Compound  Symmetry  Case  Functional  Remark  Result  measured
GeS2Sb2Te2  R3m  two-dimensional crystal, 1-layer slab  PBEsol  doubtful  ionisation energy 6.27 eV  -
HfN3NbTi  Imm2  neutral nitrogen vacancy (V_N) (site 2 of 3), 30-atom supercell, referenced to the pure elements  PBEsol  doubtful  ΔEf 2.88 eV  -
Al2AsInN2  P3m1  -  LDA  -  DOS near EF (about ±0.2 eV) 0.139 states/eV per atom  -
ordered Al0.75In0.25P0.25As0.75  Amm2  neutral phosphorus-on-aluminum antisite (P_Al) (next to 4 As), 32-atom supercell  HSEsol  -  calculated largest spacing between adjacent energy levels near the Fermi level 0.595 eV; calculated energy separation between the highest filled and lowest empty states 0.270 eV  -
(010) AlIn2P2Sb surface  Imm2  4.3 Å thick film  PBE  -  specific surface energy 0.43 J/m²  -
magnesium metagermanate (MgGeO3)  C2/m  -  SevenNet-0 (machine-learned potential)  -  ΔEf -2.18 eV atom⁻¹  MgGeO3 (phase not stated): formation enthalpy -1208.3 kJ/mol (298 K)
cubic perovskite rubidium zinc fluoride  -  aluminum on the zinc site (Al_Zn), 1 out of 8  PBE  doubtful: it includes the strain energy of another functional's geometry  substitutional energy -2.25 eV  -
MnReGe2  P21  (001) surface, 14.4 Å film  r2SCAN  -  DOS near EF (about ±0.2 eV) 0.525 states/eV per atom; spin polarisation near the Fermi level 1.16 %; maximum local spin moment 3.203 Bohr magnetons  -
germanium phosphide (GeP)  -  two-dimensional crystal  PBE  -  ionisation energy 5.67 eV  -
corundum-type In2O3  R-3c  -  PBE  doubtful: it includes the strain energy of another functional's geometry  ΔEf -1.55 eV atom⁻¹  formation enthalpy -925.92 kJ/mol (α, 298 K)
ZrNbN2  P-6m2  (11-20) surface, 4.6 Å film  r2SCAN  -  DOS near EF (about ±0.2 eV) 0.711 states/eV per atom  -
(010) CsInTe3 surface  P21/c  13.3 Å thick film  HSE06@PBE  -  calculated min. direct gap 1.849 eV  -
(010) ordered W0.2Mo0.8C surface  Amm2  14.5 Å thick film  r2SCAN  doubtful: it includes the strain energy of another functional's geometry  specific surface energy 3.62 J/m²  -
(11-20) CGe3 surface  R3m  7.2 Å thick film  r2SCAN  doubtful: it includes the strain energy of another functional's geometry  specific surface energy 0.75 J/m²  -
2H-SnS2  P-3m1  sheet, 2 layers  r2SCAN+D3(BJ)  -  ionisation energy 7.03 eV  SnS2 (P-3m1): ionisation energy 6.44 eV (single crystal, 300 K, slight surface contamination, possible band bending, XPS)
IrO4Ti  Cmmm  -  SevenNet-0 (machine-learned potential)  -  atomic volume 11.0 Å³/atom  -
InN4Sc2Y  P2/m  neutral indium-on-scandium antisite (In_Sc) (site 1 of 2), 32-atom supercell, referenced to the pure elements  PBE  -  ΔEf 4.51 eV  -
K2TaNbO6  R3m  -  PBE  -  direction-averaged optical dielectric constant 5.287; static refractive index n(0) averaged over directions 2.299; birefringence Δn (ne − no) -0.071  KTa0.5Nb0.5O3 (alloy): refractive index 2.275 (film, at 488 nm)
Al4CuPt  I422  -  PBEsol  -  DOS near EF (about ±0.4 eV) 0.368 states/eV per atom  -
(010) MnNiP surface  Pnma  3.4 Å thick film  LDA  -  net magnetic moment μ 1.21 μ_B/atom  -
Mn3O8Zn2  P63mc  neutral oxygen vacancy (V_O) (next to 3 Mn), 26-atom supercell, referenced to the pure elements  PBE  -  ΔEf 3.31 eV  -
BiFe2O6Sc  R3  neutral bismuth-on-scandium antisite (Bi_Sc), 40-atom supercell  PBE  -  average outward displacement of the defect's nearest neighbors 0.146 Å; greatest distance moved by any host atom 0.284 Å  -
RuTa  R-3m  -  PBEsol  -  unit-cell parameter a 2.916 Å; lattice constant c 12.82 Å  -
dhcp Co  P63/mmc  (0001) surface, 13.9 Å film  LDA  doubtful: it includes the strain energy of another functional's geometry  specific surface energy 2.68 J/m²  Co (Fm-3m): mean surface energy 1.95 J/m² (solid-vapour, near melting point)